According to r2SCAN+D4, Ag2 Ti1 [P6/mmm] has a theoretical density of 8.70 g/cm³ and a total DOS at the Fermi energy of 0.745 per eV per atom.
According to r2SCAN+rVV10, Mo1 N2 Sn1 [P-3m1] has a theoretical density of 7.63 g/cm³, an energy above the convex hull of competing phases of 91 meV atom⁻¹, a cohesive energy of 5.05 eV atom⁻¹ and a total DOS at the Fermi energy of 0.11 per eV per atom.
According to r2SCAN, Mo3Al4B2 [Cmcm] has a theoretical density of 5.99 g/cm³, an energy above the convex hull of competing phases of 168 meV atom⁻¹, a cohesive energy of 5.13 eV atom⁻¹ and a total DOS at the Fermi energy of 0.38 per eV per atom.
According to r2SCAN+rVV10, Nb1 S5 Y2 [C2/c] has a theoretical density of 4.33 g/cm³, an energy above the convex hull of competing phases of 93 meV atom⁻¹ and a cohesive energy of 5.74 eV atom⁻¹.
According to r2SCAN+rVV10, As4 Nb3 [Pnma] has a theoretical density of 7.52 g/cm³, an energy above the convex hull of competing phases of 184 meV atom⁻¹, a cohesive energy of 5.21 eV atom⁻¹ and a total DOS at the Fermi energy of 0.41 per eV per atom.
According to r2SCAN, Lu2WRu6Sn3 [Immm] has a theoretical density of 12.51 g/cm³, an energy above the convex hull of competing phases of -39 meV atom⁻¹, a cohesive energy of 5.76 eV atom⁻¹ and a total DOS at the Fermi energy of 0.03 per eV per atom.
According to r2SCAN+rVV10, Bi2 Cu1 In1 O6 [P1] has a theoretical density of 8.97 g/cm³, an energy above the convex hull of competing phases of 69 meV atom⁻¹ and a cohesive energy of 4.17 eV atom⁻¹.
At the r2SCAN level, C5 Mn4 V3 [P-3m1] shows a theoretical density of 6.21 g/cm³, an energy above the convex hull of competing phases of 53 meV atom⁻¹, a cohesive energy of 5.71 eV atom⁻¹ and a total DOS at the Fermi energy of 0.42 per eV per atom.
At the r2SCAN level, GeW2O6 [C2/c] shows a theoretical density of 8.05 g/cm³, an energy above the convex hull of competing phases of 119 meV atom⁻¹, a cohesive energy of 6.05 eV atom⁻¹ and a total DOS at the Fermi energy of 0.10 per eV per atom.
According to r2SCAN, Fe1 Mn2 Ru1 [I4/mmm] has a theoretical density of 8.50 g/cm³, an energy above the convex hull of competing phases of 76 meV atom⁻¹, a cohesive energy of 4.38 eV atom⁻¹ and a total DOS at the Fermi energy of 0.81 per eV per atom.
At the r2SCAN+U level, Fe2 Li1 O4 Rb1 [P2_1/c] shows a theoretical density of 3.58 g/cm³ and an energy above the convex hull of competing phases of 49 meV atom⁻¹.
At the r2SCAN+U level, CrMo2O6 [Pnnm] shows a theoretical density of 5.75 g/cm³, an energy above the convex hull of competing phases of 15 meV atom⁻¹ and a total DOS at the Fermi energy of 0.25 per eV per atom.
According to r2SCAN, InCrO3 [R3c] has a theoretical density of 6.50 g/cm³, an energy above the convex hull of competing phases of 50 meV atom⁻¹ and a cohesive energy of 4.97 eV atom⁻¹.
At the r2SCAN level, BaMn2N2 [I4/mmm] shows a theoretical density of 6.28 g/cm³ and a cohesive energy of 4.28 eV atom⁻¹.
At the r2SCAN level, Co4 Fe5 Si4 Ti3 [Fm-3m] shows a theoretical density of 7.04 g/cm³, an energy above the convex hull of competing phases of 53 meV atom⁻¹, a cohesive energy of 5.17 eV atom⁻¹ and a total DOS at the Fermi energy of 0.31 per eV per atom.
At the r2SCAN level, Au1 O2 Rh1 [R-3m] shows a theoretical density of 10.85 g/cm³, an energy above the convex hull of competing phases of 57 meV atom⁻¹ and a cohesive energy of 4.30 eV atom⁻¹.